Calculated properties

r²SCAN predicts that an O vacancy in amorphous InGaZnO4 (cooled at 3 K/ps) (168-atom sample no. 4, Fermi level at the conduction band minimum, against ½O2) (remark: a learned potential made the glass; not checked against measurements) has a lowest formation energy plus long-range migration barrier (charge +2) of 3.80 eV.